Formula, Symmetry, Method, Remark, B/G, Longitudinal speed of sound [km s⁻¹], Sound velocity vT (shear mode) [km s⁻¹], Debye velocity [km s⁻¹], Debye temp. [K], Minimum lattice thermal conductivity κ_min [W/m-K]
Ge(SO3)2, P21/c, r²SCAN, -, 1.37, 5.25, 3.19, 3.53, 446, 1.2
Co5Zn, C2/m, r²SCAN, "metallic, and in good metals electrons carry most of the heat", 2.51, 5.70, 2.91, 3.26, 434, 1.3
GdCuPb, P63mc, r²SCAN, "metallic, and in good metals electrons carry most of the heat", 1.54, 3.67, 2.17, 2.40, 252, 0.55
Ba3ZnGe2O8, P-3m1, r²SCAN, -, 2.42, 5.03, 2.60, 2.91, 351, 0.94